Calculated properties

AuRh5Se8 (space group F-43m)
functional: HSE
largest magnitude of the magnetisation integrated over one Rh-centred atomic sphere: 1.09 μB

Mg$_2$CrO$_5$B (space group Pbam)
functional: HSE
largest magnitude of the magnetisation integrated over one Cr-centred atomic sphere: 2.44 μB